Computed values

With PBE, we obtain for a sheet of MoS$_{2}$ (molybdenum disulfide) (uniaxially strained by +1% along a shortest lattice vector) a CBM depth below vacuum of 4.31 eV.